Calculated properties

SevenNet-0 (machine-learned potential) gives C15 NbCo2 ([111] axis strained by +3%, remaining dimensions unchanged) (remark: without LO-TO splitting) a highest Γ-point phonon frequency of 272 cm^-1.
r²SCAN predicts that LaBiO2Se (P21/m) has an enthalpy of formation of -2.20 eV per atom.